compound; system; theory; remark; result
O-deficient site (V_O) with 2 F added, close to the a-HfO2/a-In3GaZn2O8 interface; 0.5 Å deep in a-In3GaZn2O8, measured from interface 2; HSE; "one site in one model; not checked against measurements"; binding energy against dissociation into 2 free F atoms (positive = bound), with charge 0 conserved 9.97 eV
an O vacancy with added 2 F near the interface of amorphous HfO2 on amorphous InGaZnO4; 2.4 Å into the amorphous InGaZnO4 from interface 1; HISS; "one site in one model; includes a wider rearrangement of the stack; a lower structure may be missing; not checked against measurements"; "total binding energy with respect to 2 isolated F atoms (positive = stable), Fermi level at the a-InGaZnO4 valence band edge 1.67 eV; energy required to remove 2 F as free atoms, with EF at the mid-gap of amorphous InGaZnO4 5.22 eV; total energy gain from adding 2 free F atoms, with the Fermi level at the bottom of the conduction band of amorphous InGaZnO4 8.77 eV"
O-deficient site (V_O) with 2 F added, close to the a-Al2O3/a-InGaZnO4 interface; 5.1 Å deep in a-Al2O3, measured from interface 1; HISS; "one site in one model; a nearby site is lower; a lower state of another sort isn't counted; a lower structure may be missing; not checked against measurements"; "total binding energy with respect to 2 isolated F atoms (positive = stable), Fermi level at the a-InGaZnO4 valence band edge 4.08 eV; energy required to remove 2 F as free atoms, with EF at the mid-gap of amorphous InGaZnO4 7.63 eV; total energy gain from adding 2 free F atoms, with the Fermi level at the bottom of the conduction band of amorphous InGaZnO4 11.18 eV"
O vacancy with added 2 F near the interface of HfO2/SiO2 on Si0.75Ge0.25(001) strained to Si; in amorphous SiO2, 0.1 Å from interface 1, where SiO2 meets the top (001) surface of Si0.75Ge0.25; HSE; "one site in one model; not checked against measurements"; "binding energy against dissociation into 2 free F atoms (positive = bound), with charge 0 conserved 9.31 eV; binding energy (positive if bound) relative to 2 free F atoms (Fermi level at the VBM of Si0.75Ge0.25) 9.31 eV; binding energy (positive if bound) relative to 2 free F atoms (Fermi level at mid-gap of Si0.75Ge0.25) 9.31 eV; binding energy (positive if bound) relative to 2 free F atoms (Fermi level at the CBM of Si0.75Ge0.25) 9.31 eV"
O-deficient site (V_O) with 2 F added, close to the a-Al2O3/a-In3GaZn2O8 interface; 5.2 Å deep in a-Al2O3, measured from interface 1; r²SCAN; "one site in one model; a nearby site is lower; a lower state of another sort isn't counted; a lower structure may be missing; not checked against measurements"; "total binding energy with respect to 2 isolated F atoms (positive = stable), Fermi level at the a-In3GaZn2O8 valence band edge 7.31 eV; energy required to remove 2 F as free atoms, with EF at the mid-gap of amorphous In3GaZn2O8 8.49 eV; total energy gain from adding 2 free F atoms, with the Fermi level at the bottom of the conduction band of amorphous In3GaZn2O8 9.67 eV"
an O vacancy with added 2 F near the interface of Al2O3 on GaN(0001); 0.8 Å into the amorphous Al2O3 from interface 1, the Ga face, (0001), of GaN against Al2O3; HISS; "one site in one model; not checked against measurements"; "binding energy against dissociation into 2 free F atoms (positive = bound), with charge 0 conserved 10.79 eV; binding energy (positive if bound) relative to 2 free F atoms (Fermi level at the CBM of GaN) 10.79 eV"
O-deficient site (V_O) with 2 F added, close to the a-SiO2/a-InGaZnO4 interface; 2.2 Å deep in a-InGaZnO4, measured from interface 1; HISS; "one site in one model; a lower structure may be missing; not checked against measurements"; "total binding energy with respect to 2 isolated F atoms (positive = stable), Fermi level at the a-InGaZnO4 valence band edge 3.14 eV; energy required to remove 2 F as free atoms, with EF at the mid-gap of amorphous InGaZnO4 6.69 eV"
O-deficient site (V_O) with 2 F added, close to the a-Al2O3/a-InGaZn4O7 interface; 0.1 Å deep in a-Al2O3, measured from interface 1; HISS; "one site in one model; not checked against measurements"; "binding energy against dissociation into 2 free F atoms (positive = bound), with charge 0 conserved 11.40 eV; total energy gain from adding 2 free F atoms, with the Fermi level at the bottom of the conduction band of amorphous InGaZn4O7 11.40 eV"
O vacancy decorated with 2 F atoms close to the a-Al2O3/bixbyite-In2O3(001) interface; in bixbyite In2O3, 2.4 Å from interface 1; HSE; "one site in one model; not checked against measurements"; "binding energy against dissociation into 2 free F atoms (positive = bound), with charge 0 conserved 9.13 eV; binding energy (positive if bound) relative to 2 free F atoms (Fermi level at the VBM of bixbyite In2O3) 3.58 eV; binding energy (positive if bound) relative to 2 free F atoms (Fermi level at mid-gap of bixbyite In2O3) 6.19 eV; binding energy (positive if bound) relative to 2 free F atoms (Fermi level at the CBM of bixbyite In2O3) 8.79 eV"
O vacancy with added 2 F near the interface of SiO2 on the polar faces of 4H-SiC; 0.9 Å into a-SiO2 from interface 1, SiO2/4H-SiC(0001) (Si face); HISS; "one site in one model; not checked against measurements"; "binding energy against dissociation into 2 free F atoms (positive = bound), with charge 0 conserved 9.50 eV; binding energy (positive if bound) relative to 2 free F atoms (Fermi level at the VBM of 4H-SiC) 8.15 eV; binding energy (positive if bound) relative to 2 free F atoms (Fermi level at mid-gap of 4H-SiC) 9.50 eV; binding energy (positive if bound) relative to 2 free F atoms (Fermi level at the CBM of 4H-SiC) 9.50 eV"
O-deficient site (V_O) with 2 F added, close to the a-HfO2/a-In2O3 interface; 0.6 Å deep in a-In2O3, measured from interface 1; HISS; "one site in one model; not checked against measurements"; "binding energy against dissociation into 2 free F atoms (positive = bound), with charge +1 conserved 8.21 eV; binding energy against dissociation into 2 free F atoms (positive = bound), with charge 0 conserved 9.61 eV; total energy gain from adding 2 free F atoms, with the Fermi level at the bottom of the conduction band of amorphous In2O3 9.61 eV"
O-deficient site (V_O) with 2 F added, close to the a-HfO2/a-InGa3Zn2O8 interface; 2.5 Å deep in a-InGa3Zn2O8, measured from interface 1; HSE; "one site in one model; not checked against measurements"; "binding energy against dissociation into 2 free F atoms (positive = bound), with charge 0 conserved 8.55 eV; total energy gain from adding 2 free F atoms, with the Fermi level at the bottom of the conduction band of amorphous InGa3Zn2O8 8.55 eV"